Simulation summary

compound, case, theory, remark, result
hydroxylated hexagonal La₂O₃(0001) (10.0 OH/nm²), "C atom (in C6H16N2Zr; bonded to 3 H and C; one of 2 alike) of the adsorbed product of the step O-H* + O-Zr(NEtMe)3* → (O)2Zr(NEtMe)2* + HNEtMe (earlier: Zr(NEtMe)4 binds at O-H and loses NEtMe as HNEtMe), surface concentration Γ = 0.83 nm⁻²", r2SCAN ΔSCF on r2SCAN+rVV10 geometries, "not checked against measurements; one of several forms of this termination; the surface is metastable, as it has a lower form; the product may have lower forms", initial-state part of the C 1s shift (relative to C bonded to 3 H and C in gaseous Zr(NEtMe)4) -0.67 eV
reaction Ir(CH2CHCH2)(CO)3(g) + 3 (CH3)2NNH2(g) → Ir(s) + 3 CH3NCH2(g) + 3 HCN(g) + 3 CO(g) + 11/2 H2(g), -, r2SCAN+rVV10//rev-vdW-DF2, "this method missed its lab check, putting depositions too far uphill", ΔE_elec of reaction 8.29 eV; ΔG at 200 °C with each gas at 1 bar -0.48 eV; ΔG at 300 °C with each gas at 1 bar -1.96 eV; ΔG at 400 °C with each gas at 1 bar -3.45 eV
decomposition of chemisorbed or physisorbed Hf(NH₃)I₂ to surface-bound Hf(NH₃)I and I on Hf/N-terminated HfN(100), -, rev-vdW-DF2, this method puts whole depositions too far uphill, ΔE_rxn (species adsorbed separately) 0.50 eV
reaction Ni(tmeda)Cl* + AlH(CH3)2Cl* → Ni(tmeda)(CH3)Cl* + AlH(CH3)Cl* on Al-terminated Ni2Al3(10-11), tmeda: tetramethylethylenediamine, optB88-vdW//rev-vdW-DF2, "the same calculation in rev-vdW-DF2 missed its lab check; the barrier may be far too high, as the path may not begin at the reactant's lowest pose", energy barrier measured from the isolated adsorbed reactants 1.91 eV
gaseous Re(C2H5)Cl4, -, PBE0-D3(BJ)//ωB97X-V, "the singlet is spin-contaminated, so the true gap may be twice this; strong spin-orbit coupling is left out", E(singlet) − E(triplet) 30.9 kJ mol⁻¹
MnCl₂ (101̄4), "reaction Mn(HCOO)* + Cl* + HCOOH(g) → Mn(HCOO)2* + HCl(g) at a top Mn atom (originally bonded to 5 Cl), surface area of 1.58 nm² per cell", rev-vdW-DF2//r2SCAN+rVV10, not checked against measurements, reaction energy of the ligand's uptake 0.17 eV
reaction Rh(C2H4)2(acac)* → Rh(C2H4)(acac)* + C2H4* on Rh(111) precovered with 10.2 Si per nm², "1.57 nm² cell, acac: acetylacetonate", harmonic transition-state theory on rev-vdW-DF2, "this method missed its lab check on clean surfaces' barriers; no saddle was found on the path; may be too fast, as any rise to the separated fragments isn't counted; further bonds break past the saddle", log10 of the reactive sticking probability at 300 °C 0.0
fluorinated (1̄11)-oriented slab of monoclinic ZrO₂ with 18.0 × 10¹⁴ fluorine atoms per cm², "reaction ZrH3* + F* + SiH4(g) → ZrH4* + SiH3F(g) at a top Zr atom (originally bonded to 6 F; already out on the surface, 6.4 Å from its lattice site), after surface restructuring, in a cell of 1.33 nm²", r2SCAN+rVV10, "not checked against measurements; includes a rearrangement of the surface; the surface has many rebuilt forms, and lower ones may exist; the surface is metastable, as it has a lower form", reaction energy of the ligand's uptake 0.98 eV